{"compound": "monoclinic C5H11NO5", "space_group": "Cc, monoclinic", "system": "under 6 GPa", "method": "HSE06+D3", "first-shell H bond distance (max.) [Å]": 1.086, "volume change [%]": -15.51}